Simulation summary

* amorphous HfO2 with 6.7×10¹⁴ OH/cm², reaction [C4H9S]* + HfCpCl3 → Cl* + [C4H9S]Hf(C5H5)Cl2 (HfCpCl3 = trichloro(cyclopentadienyl)hafnium) at a full inhibitor layer of butanethiol (bound by BuSH + OH* → C4H9S* + H2O; 3.3 per nm²), 1.19 nm² cell, gas at 10 Pa: transition-state theory on rev-vdW-DF2//r2SCAN+rVV10 (remark: not checked against measurements; from a constrained structure, not a true saddle; one patch of a glass that a learned potential made; the constraint may raise the top; the products lie above the transition state; with estimated vibrations) Arrhenius activation energy of the reaction from the adsorbed state (250 °C) 1.18 eV, log10 of the rate constant of the reaction from the adsorbed state in s⁻¹ (250 °C) 1.8, log10 of the reaction probability per collision (250 °C) -6.0